Calculated properties

When [Ge(C2H4O2)(OH)4]²⁻ dissolved in water (octahedral, singlet, ligand bound by 2 alcohol O; ligand, in any protonation state: ethylene glycol) is calculated with B3LYP-D4/C-PCM with 12 explicit outer waters, the mean bond length from Ge to the ligand's alcohol O is 1.926 Å, the mean bond length from Ge to hydroxide is 1.915 Å, the number of hydrogen bonds donated to the outer waters is 2 and the number of hydrogen bonds accepted from the outer waters is 10.